formula & case & theory & remark & result \\
\hline
F_i at the Ge/Si(111) heterointerface & 1.95·10¹⁴ at./cm² & r2SCAN & another sort of site lies lower & segregation energy relative to bulk silicon 0.00 eV; segregation energy relative to bulk germanium -0.03 eV; impurity energy in bulk germanium relative to bulk silicon 0.03 eV \\
Cu(111)/fluorite-type ThO2(110) interface & - & r²SCAN+rVV10 & this method failed a lab check: a work of adhesion's change between two substrates & work of separation W_sep 0.95 J m⁻²; min(W_sep, 2γ_metal) 0.95 J m⁻²; wetting angle 119 degrees \\
crystalline Nb3Al/amorphous Al2O3, interfacial oxygen 7 nm⁻² & - & r2SCAN & a learned potential made the glass & vacuum work function of the separated metal slab 4.758 eV; W_sep (unrelaxed) 2.121 J m⁻² \\
LiO(0001) [P6_3/mmc]/Li2O(111) [Fm-3m] interface & - & r²SCAN+rVV10 & - & work of separation W_sep 1.11 J m⁻²; minimum interfacial distance 1.85 Å; interface dipole -0.67 eV \\
NiF2(100) [P4_2/mnm]/CuCrO2(1-102) [R-3m] interface & - & r²SCAN+rVV10 & - & work of separation W_sep 1.04 J m⁻²; minimum interfacial distance 1.99 Å; interface dipole 1.09 eV \\
BiScO3/SrTiO3 heterojunction, pseudomorphic on NdScO3(001) & - & a dielectric-dependent hybrid + spin-orbit coupling & - & VBO (BiScO3 − SrTiO3) 0.472 eV; theoretical band gap of BiScO3 3.494 eV; theoretical band gap of SrTiO3 3.332 eV \\
Cd(0001)/Nb-terminated aluminium diboride-type NbB2(0001) interface & - & r²SCAN+rVV10 & - & work of separation W_sep 3.18 J m⁻²; wetting angle 0 degrees; metal–substrate distance 2.42 Å \\
Rh(111)/zircon-type YPO4(100) interface & - & r²SCAN+rVV10 with HSE06 band edges & - & electron Schottky barrier 4.03 eV \\